{"compound": "MgReC₂ (magnesium rhenium carbide)", "space_group": "#194", "method": "r²SCAN", "charge-current spin polarization Pj (majority spin positive) [%]": 0.00, "minimum plasma energy ħω_p over all directions [eV]": 3.63, "ħω_p (largest principal component) [eV]": 4.27, "ρ × λ [10⁻¹⁶ Ω m²]": 11.3, "product of bulk resistivity and mean free path along the most favourable axis [10⁻¹⁶ Ω m²]": 10.1, "ρλ along the worst axis [10⁻¹⁶ Ω m²]": 14.6}
{"compound": "SnNb3O8", "space_group": "Pmmm", "method": "r²SCAN", "charge-current spin polarization Pj (majority spin positive) [%]": 0.00, "minimum plasma energy ħω_p over all directions [eV]": 2.29, "ħω_p (largest principal component) [eV]": 5.32, "ρ × λ [10⁻¹⁶ Ω m²]": 16.5, "product of bulk resistivity and mean free path along the most favourable axis [10⁻¹⁶ Ω m²]": 8.3, "ρλ along the worst axis [10⁻¹⁶ Ω m²]": 39.3}
{"compound": "BiScSe₂ (bismuth scandium selenide)", "space_group": "#166", "method": "r2SCAN+rVV10", "charge-current spin polarization Pj (majority spin positive) [%]": 0.00, "square root of the Fermi-surface average of v_F² [10⁵ m/s]": 10.74, "minimum plasma energy ħω_p over all directions [eV]": 0.72, "ρ × λ [10⁻¹⁶ Ω m²]": 31.6, "product of bulk resistivity and mean free path along the most favourable axis [10⁻¹⁶ Ω m²]": 21.3, "ρλ along the worst axis [10⁻¹⁶ Ω m²]": 944.2}
{"compound": "YGa intermetallic", "space_group": "#63", "method": "r²SCAN", "charge-current spin polarization Pj (majority spin positive) [%]": 38, "minimum plasma energy ħω_p over all directions [eV]": 2.63, "ħω_p (largest principal component) [eV]": 3.82, "ρ × λ [10⁻¹⁶ Ω m²]": 20.9, "product of bulk resistivity and mean free path along the most favourable axis [10⁻¹⁶ Ω m²]": 15.1, "ρλ along the worst axis [10⁻¹⁶ Ω m²]": 31.3}
{"compound": "CsHo₂Te₃ (cesium holmium telluride)", "space_group": "#164", "method": "r²SCAN", "charge-current spin polarization Pj (majority spin positive) [%]": 0.00, "minimum plasma energy ħω_p over all directions [eV]": 0.68, "ħω_p (largest principal component) [eV]": 3.37, "ρ × λ [10⁻¹⁶ Ω m²]": 39.8, "product of bulk resistivity and mean free path along the most favourable axis [10⁻¹⁶ Ω m²]": 27.1, "ρλ along the worst axis [10⁻¹⁶ Ω m²]": 648.9}
{"compound": "Hg₂SbOF₆", "space_group": "#227", "method": "r2SCAN+rVV10", "charge-current spin polarization Pj (majority spin positive) [%]": 0.00, "square root of the Fermi-surface average of v_F² [10⁵ m/s]": 4.94, "minimum plasma energy ħω_p over all directions [eV]": 0.85, "ρ × λ [10⁻¹⁶ Ω m²]": 359.5, "product of bulk resistivity and mean free path along the most favourable axis [10⁻¹⁶ Ω m²]": 359.5, "ρλ along the worst axis [10⁻¹⁶ Ω m²]": 359.5}
{"compound": "NaThSb2", "space_group": "Pbcm", "method": "r²SCAN", "charge-current spin polarization Pj (majority spin positive) [%]": 0.00, "minimum plasma energy ħω_p over all directions [eV]": 1.19, "highest plasma energy ħω_p calculated with r2SCAN [eV]": 4.63, "ρ × λ [10⁻¹⁶ Ω m²]": 40.0, "product of bulk resistivity and mean free path along the most favourable axis [10⁻¹⁶ Ω m²]": 20.9, "ρλ along the worst axis [10⁻¹⁶ Ω m²]": 83.3}
{"compound": "Cu₃Se₂S₂", "space_group": "#199", "method": "r²SCAN", "charge-current spin polarization Pj (majority spin positive) [%]": 0.00, "minimum plasma energy ħω_p over all directions [eV]": 1.31, "ħω_p (largest principal component) [eV]": 1.31, "ρ × λ [10⁻¹⁶ Ω m²]": 44.9, "product of bulk resistivity and mean free path along the most favourable axis [10⁻¹⁶ Ω m²]": 44.9, "ρλ along the worst axis [10⁻¹⁶ Ω m²]": 44.9}